The recoil ejection of Ge from the surface of clean Ge(100) (p(2×2), buckled dimers) (one run with a 11.08 eV kick on the outermost Ge, bonded to the surface by 3 Ge-Ge bonds, 50° from the outward normal at a random open azimuth, 1.28 nm² surface cell at 0 K) was studied in r²SCAN molecular dynamics, where its magnetic moment from the spin density inside the Ge's atomic spheres at a simulation time of 158.71 fs equals 0.67 μ_B and its magnetic moment from the spin density inside the Ge's atomic spheres at a simulation time of 201.64 fs equals 0.72 μ_B.